Calculated properties

Within r2SCAN+rVV10, the (110) surface of Sc3AlO (Pm-3m) is found to have a surface energy of 1.8 J m⁻².
A (1 1 0) slab of CuMg26O27 (I4/mmm, tetragonal) was studied in r²SCAN, where its surface energy equals 1.0 J m⁻².
Within r²SCAN, a (1 1 0) slab of Si31Bi (I-43m, cubic) is found to have a surface energy of 1.4 J m⁻².
A (1 0 2) slab of ThMg2Si2 (P4/mmm, tetragonal) was studied in r²SCAN, where its surface energy equals 1.2 J m⁻².
Within r²SCAN, a (1 1 1) slab of LiSc2Ru (Fm-3m, cubic) is found to have a surface energy of 1.3 J m⁻².
A (2 1 1) slab of Sc3GaO (Pm-3m, cubic) was studied in r2SCAN+rVV10, where its surface energy equals 1.7 J m⁻².
Within r²SCAN, a (0 0 1) slab of Y2Ir2Ga (Immm, orthorhombic) is found to have a surface energy of 1.3 J m⁻².
A (1 1 0) slab of W2OsB2 (Pnnm, orthorhombic) was studied in r2SCAN+rVV10, where its surface energy equals 3.4 J m⁻².